Computed values

We ran LAK on r2SCAN geometries on an O atom (neighbours Ga at 1.87 Å (which has 4 O), Zn at 1.93 Å (4 O), Zn at 1.95 Å (4 O), In at 2.41 Å (5 O); 2.82 Å from the defect) at an O vacancy (charge +1; the missing O was bonded to 2 In, 1 Ga and 1 Zn; nearest metals In at 1.9 Å, Zn at 2.2 Å, In at 2.4 Å, Ga at 2.6 Å and Ga at 3.7 Å) in amorphous 2:3:1 indium-gallium-zinc oxide (remark: not checked against measurements; a learned potential made the glass; it may ionize in a larger cell; this form is never the stable one in HSE06) and found that its oxygen-17 isotropic hyperfine coupling (HFC) is -117 MHz, its ¹⁷O HFC tensor principal value of least magnitude is -107 MHz, its principal value of A(¹⁷O) with the second-largest magnitude is -107 MHz and its principal ¹⁷O hyperfine coupling constant of largest magnitude is -136 MHz.
When an O atom (neighbours Ga at 1.85 Å (which has 3 O), Ga at 1.85 Å (4 O), Zn at 2.02 Å (4 O); 5.17 Å from the defect) at an O vacancy holding one H (charge 0; as H on metal; the missing O was bonded to 2 Ga and 2 Zn; nearest metals Ga at 1.8 Å, Zn at 2.6 Å, Zn at 2.8 Å, Zn at 3.3 Å and Ga at 3.4 Å) in amorphous Ga-Zn oxide (Ga:Zn = 1:2) is calculated with HSE06 on r2SCAN geometries (remark: not checked against measurements; a learned potential made the glass; this form is never the stable one in HSE06), the oxygen-17 isotropic hyperfine coupling (HFC) is -32.4 MHz, the ¹⁷O HFC tensor principal value of least magnitude is -20.8 MHz, the principal value of A(¹⁷O) with the second-largest magnitude is -20.9 MHz and the principal ¹⁷O hyperfine coupling constant of largest magnitude is -55.4 MHz.
We ran HSE06 on r2SCAN geometries on an O atom (neighbours Ga at 1.87 Å (which has 5 O), Zn at 1.92 Å (4 O), Zn at 1.95 Å (4 O); 5.95 Å from the defect) at an O vacancy holding one H (charge 0; as H on metal; the missing O was bonded to 2 Ga and 1 Zn; nearest metals Zn at 1.8 Å, Ga at 1.9 Å, Zn at 2.5 Å, Ga at 2.8 Å and Ga at 3.3 Å) in a-Ga-Zn-O (cation ratio Ga:Zn = 1:1) (remark: not checked against measurements; a learned potential made the glass; this form is never the stable one in HSE06) and found that its oxygen-17 isotropic hyperfine coupling (HFC) is -75.0 MHz, its ¹⁷O HFC tensor principal value of least magnitude is -63.0 MHz, its principal value of A(¹⁷O) with the second-largest magnitude is -63.0 MHz and its principal ¹⁷O hyperfine coupling constant of largest magnitude is -98.0 MHz.
When an O atom (neighbours Ga at 1.90 Å (which has 4 O), Ga at 1.90 Å (3 O), Ga at 2.01 Å (5 O); 2.61 Å from the defect) at an O vacancy (charge +1; the missing O was bonded to 1 Ga and 2 Zn; nearest metals Ga at 1.9 Å, Zn at 2.3 Å, Zn at 2.5 Å, Ga at 3.3 Å and Ga at 3.5 Å) in amorphous Ga-Zn oxide (Ga:Zn = 5:1) is calculated with LAK on r2SCAN geometries (remark: not checked against measurements; a learned potential made the glass; this form is never the stable one in HSE06), the oxygen-17 isotropic hyperfine coupling (HFC) is -73.6 MHz, the ¹⁷O HFC tensor principal value of least magnitude is -61.5 MHz, the principal value of A(¹⁷O) with the second-largest magnitude is -61.8 MHz and the principal ¹⁷O hyperfine coupling constant of largest magnitude is -97.6 MHz.
When an O atom (neighbours Zn at 1.93 Å (which has 4 O), Zn at 2.02 Å (4 O), Zn at 2.02 Å (4 O), Zn at 2.18 Å (5 O); 2.42 Å from the defect) with the most spin in its sphere at interstitial H (charge 0; as H on metal; nearest metals Zn at 1.7 Å, Zn at 1.7 Å, Zn at 2.6 Å, Zn at 2.7 Å and Zn at 3.0 Å) in InGaZnO$_4$ quenched into the amorphous state at 270 K ps⁻¹ is calculated with HSE06 on r2SCAN geometries (remark: a learned potential made the glass; this form is never the stable one in HSE06), the oxygen-17 isotropic hyperfine coupling (HFC) is -52.0 MHz, the ¹⁷O HFC tensor principal value of least magnitude is -5.0 MHz, the principal value of A(¹⁷O) with the second-largest magnitude is -6.0 MHz and the principal ¹⁷O hyperfine coupling constant of largest magnitude is -145 MHz.
We ran LAK on r2SCAN geometries on an O atom (neighbours In at 2.10 Å (which has 6 O), In at 2.18 Å (6 O), In at 2.23 Å (6 O); 2.8 Å from the defect) at an O vacancy (charge +1; the missing O was bonded to 3 In; nearest metals In at 2.0 Å, In at 2.1 Å, In at 2.9 Å, In at 3.2 Å and In at 3.7 Å) in amorphous In-Zn oxide (In:Zn = 2:1) (remark: not checked against measurements; a learned potential made the glass; it may ionize in a larger cell; this form is never the stable one in HSE06) and found that its oxygen-17 isotropic hyperfine coupling (HFC) is -67.3 MHz, its ¹⁷O HFC tensor principal value of least magnitude is -60.4 MHz, its principal value of A(¹⁷O) with the second-largest magnitude is -60.7 MHz and its principal ¹⁷O hyperfine coupling constant of largest magnitude is -80.6 MHz.
When an O atom (neighbours Zn at 1.93 Å (which has 4 O), Zn at 1.96 Å (4 O), Zn at 1.98 Å (4 O), Zn at 2.07 Å (4 O); 2.62 Å from the defect) at interstitial H (charge 0; as H on metal; nearest metals Zn at 1.7 Å, Zn at 1.8 Å, Zn at 2.1 Å, Zn at 3.0 Å and Zn at 3.1 Å) in a-In-Zn-O (cation ratio In:Zn = 1:5) is calculated with DFT (r2SCAN) (remark: a learned potential made the glass; the structure isn't a minimum in HSE06; this form is never the stable one in HSE06), the oxygen-17 isotropic hyperfine coupling (HFC) is -16.7 MHz, the ¹⁷O HFC tensor principal value of least magnitude is 0.0 MHz, the principal value of A(¹⁷O) with the second-largest magnitude is 0.3 MHz and the principal ¹⁷O hyperfine coupling constant of largest magnitude is -50.5 MHz.
We ran LAK on r2SCAN geometries on an O atom (neighbours Ga at 1.86 Å (which has 3 O), In at 2.05 Å (6 O), In at 2.26 Å (6 O); 3.06 Å from the defect) at an O vacancy holding two H (charge +1; as H2; the missing O was bonded to 2 In, 1 Ga and 1 Zn; nearest metals Ga at 2.0 Å, Zn at 2.6 Å, In at 2.8 Å, In at 3.1 Å and In at 3.6 Å) in amorphous 3:2:1 indium-gallium-zinc oxide (remark: not checked against measurements; a learned potential made the glass; it may ionize in a larger cell; this form is never the stable one in HSE06) and found that its oxygen-17 isotropic hyperfine coupling (HFC) is -74.2 MHz, its ¹⁷O HFC tensor principal value of least magnitude is -64.0 MHz, its principal value of A(¹⁷O) with the second-largest magnitude is -64.8 MHz and its principal ¹⁷O hyperfine coupling constant of largest magnitude is -93.7 MHz.